Computed values

At the r²SCAN level, Ca2MgPd2 (C2/m) shows a mean atomic volume of 22.6 Å³ per atom.
When unstrained ZnTiO3 (R-3) is measured, the band gap is 3.06 eV. According to LDA, LiNbO3-type ZnTiO3 (R3c) (+3% biaxial strain in the (0001) plane, other dimensions held) has a calculated band-gap energy of 2.82 eV.
At the HSE06 level, LaNi (P2₁/m) shows a DOS within ~0.4 eV of EF of 0.665 states/eV per atom.
When NaN3 (R-3m) is measured, the static permittivity is 6.4. According to r²SCAN, NaN3 (I4/mcm) has a static k value of 7.1.